Computed values

| Compound | Symmetry | System | Method | Remark | Result |
|---|---|---|---|---|---|
| Mo2TiS2Se4 | P-3m1 | - | optPBE-vdW | - | electronic density of states near the Fermi level (within about 0.2 eV) 0.415 states/eV per atom |
| rhombohedral GeSi8C | #160 | - | DFT-PBEsol | - | electronic density of states near the Fermi level (within about 0.2 eV) 0.091 states/eV per atom |
| orthorhombic W5Ag3 intermetallic | #35 | - | DFT-HSE06 | - | electronic density of states near the Fermi level (within about 0.2 eV) 0.452 states/eV per atom |
| cubic Ni2CoPb intermetallic | #216 | - | DFT (LDA) | - | electronic density of states near the Fermi level (within about 0.2 eV) 1.497 states/eV per atom; ⟨vF⟩ 1.787 10⁵ m/s; spin polarization near EF -38.78 %; maximum spin magnetic moment on a single atom 0.456 Bohr magnetons |
| tetragonal Ta2WGe2 (tantalum tungsten germanide) | #127 | (001) in-plane biaxial strain of -1.5% | mBEEF | - | electronic density of states near the Fermi level (within about 0.2 eV) 0.512 states/eV per atom |
| TiSi2 | P6422 | - | MS0 | - | electronic density of states near the Fermi level (within about 0.2 eV) 0.387 states/eV per atom |
| Sc2Rh4ZnGe | R-3m | - | DFT-r2SCAN | - | electronic density of states near the Fermi level (within about 0.2 eV) 0.139 states/eV per atom; Voigt–Reuss–Hill shear modulus 83.73 GPa; VRH Young's modulus 217.5 GPa; C11 294.1 GPa; C12 124.8 GPa; C13 120.2 GPa |
| monoclinic NiRh7Pd2 intermetallic | #5 | (001) in-plane biaxial strain of -0.8% | DFT-HSE06 | doubtful: the cells may be in different spin or electronic states, so their differences needn't come from the stated change | electronic density of states near the Fermi level (within about 0.2 eV) 0.703 states/eV per atom; spin polarization near EF -7.11 %; maximum spin magnetic moment on a single atom 1.315 Bohr magnetons |
| trigonal ScTiHfN (scandium titanium hafnium nitride) | #164 | - | SCAN+rVV10 | - | electronic density of states near the Fermi level (within about 0.2 eV) 0.722 states/eV per atom |
| Ni2AgCu5 | C2/m | +3% uniaxial strain along [001] | DFT-r2SCAN | - | electronic density of states near the Fermi level (within about 0.2 eV) 0.472 states/eV per atom; spin polarization near EF -26.60 %; maximum spin magnetic moment on a single atom 0.440 Bohr magnetons; energy relative to the unstrained structure 5.331 meV atom⁻¹; stress along the uniaxial loading direction (positive for tension) 4.713 GPa |
| rhombohedral FeCl2F6 | #148 | fixed OsCl2F6 cell | DFT (LDA) | doubtful: the average over energy may be far from the value at the Fermi level itself, and can even change the other way | electronic density of states near the Fermi level (within about 0.2 eV) 0.588 states/eV per atom |
| LaNi4Sb2 | R-3m | - | HISS | - | electronic density of states near the Fermi level (within about 0.2 eV) 0.397 states/eV per atom |
| trigonal TiCo2IrSi5 (titanium cobalt iridium silicide) | #156 | - | DFT-PBEsol | - | electronic density of states near the Fermi level (within about 0.2 eV) 0.541 states/eV per atom |
| trigonal Zr2CuAsP | #156 | pressurized to 5 GPa | DFT-HSE06 | - | electronic density of states near the Fermi level (within about 0.2 eV) 0.393 states/eV per atom |
| SiGe2 | P6222 | - | OFR2 | - | electronic density of states near the Fermi level (within about 0.2 eV) 0.420 states/eV per atom |
| NbPd2Al | P4/mmm | - | LDA (VWN)+SOC | - | electronic density of states near the Fermi level (within about 0.2 eV) 0.616 states/eV per atom; ⟨vF⟩ 4.720 10⁵ m/s |
| tetragonal TaMnPd6 intermetallic | #123 | - | DFT-HSE06 | - | electronic density of states near the Fermi level (within about 0.2 eV) 0.174 states/eV per atom; spin polarization near EF 15.99 %; maximum spin magnetic moment on a single atom 4.500 Bohr magnetons |
| ScSb | P63/mmc | - | WC | - | electronic density of states near the Fermi level (within about 0.2 eV) 0.241 states/eV per atom; ⟨vF⟩ 4.820 10⁵ m/s |
| hexagonal SrAgSn intermetallic | #189 | - | DFT-r2SCAN | - | electronic density of states near the Fermi level (within about 0.2 eV) 0.397 states/eV per atom; Voigt–Reuss–Hill shear modulus 25.23 GPa; VRH Young's modulus 64.17 GPa; C11 75.77 GPa; C12 32.13 GPa; C13 30.92 GPa |
| Mn2Zr2CSn2 | I4/mmm | - | DFT (LDA) | - | electronic density of states near the Fermi level (within about 0.2 eV) 0.768 states/eV per atom; spin polarization near EF -12.76 %; maximum spin magnetic moment on a single atom 0.920 Bohr magnetons |
| PtIrNi | P3m1 | on the lattice of PtCoNi | N12 | - | electronic density of states near the Fermi level (within about 0.2 eV) 1.602 states/eV per atom |
| cubic In7Te (indium telluride) | #225 | -0.8% strain applied along the [111] axis | DFT-PBEsol | doubtful: the k-mesh, or the interpolation on it, may be too coarse | electronic density of states near the Fermi level (within about 0.2 eV) 0.381 states/eV per atom; energy relative to the unstrained structure 0.341 meV atom⁻¹; stress along the uniaxial loading direction (positive for tension) -0.496 GPa |
| Cr5Ir | P4/mmm | -2% biaxial strain in the (100) plane | GAM | doubtful | electronic density of states near the Fermi level (within about 0.2 eV) 0.923 states/eV per atom; spin polarization near EF 77.00 %; maximum spin magnetic moment on a single atom 2.430 Bohr magnetons |
| MgAu8 | I4/mmm | - | vdW-DF-cx | - | electronic density of states near the Fermi level (within about 0.2 eV) 0.312 states/eV per atom |
| CrB2 | R-3m | -1.2% biaxial strain in the (10-10) plane | LAK | - | electronic density of states near the Fermi level (within about 0.2 eV) 0.340 states/eV per atom |
| tetragonal CoPd4Zn intermetallic | #123 | pressurized to 6 GPa | DFT (LDA) | - | electronic density of states near the Fermi level (within about 0.2 eV) 0.734 states/eV per atom; spin polarization near EF -50.18 %; maximum spin magnetic moment on a single atom 1.969 Bohr magnetons; magnetocrystalline anisotropy energy (positive for an easy axis) -0.060 meV atom⁻¹; magnetocrystalline anisotropy energy density (positive for an easy axis) -0.748 MJ/m³; orbital moment of the most magnetic element 0.073 Bohr magnetons |
| tetragonal SrPd2SnP (strontium palladium tin phosphide) | #107 | (001) in-plane biaxial strain of -1.2% | DFT-PBEsol | - | electronic density of states near the Fermi level (within about 0.2 eV) 0.475 states/eV per atom; energy relative to the unstrained structure 2.261 meV atom⁻¹; average in-plane normal stress (+ tensile, − compressive) -1.332 GPa |
| InN | P-6m2 | - | MS2 | - | electronic density of states near the Fermi level (within about 0.2 eV) 0.125 states/eV per atom |
| monoclinic TiNb4 intermetallic | #12 | -1.6% strain applied along the [100] axis | TASK | - | electronic density of states near the Fermi level (within about 0.2 eV) 1.294 states/eV per atom |
| trigonal VTaSiC3 | #156 | - | SCAN | - | electronic density of states near the Fermi level (within about 0.2 eV) 0.428 states/eV per atom |
| tetragonal Y2Co5P2 (yttrium cobalt phosphide) | #123 | (001) in-plane biaxial strain of -3% | DFT-PBEsol | - | electronic density of states near the Fermi level (within about 0.2 eV) 0.649 states/eV per atom; energy relative to the unstrained structure 20.38 meV atom⁻¹; average in-plane normal stress (+ tensile, − compressive) -8.297 GPa |
| tetragonal niobium(II) sulfide | #109 | - | DFT-PBEsol | - | electronic density of states near the Fermi level (within about 0.2 eV) 0.555 states/eV per atom; ⟨vF⟩ 4.698 10⁵ m/s; Voigt–Reuss–Hill shear modulus 105.6 GPa; VRH Young's modulus 269.7 GPa; C11 342.9 GPa; C12 152.0 GPa |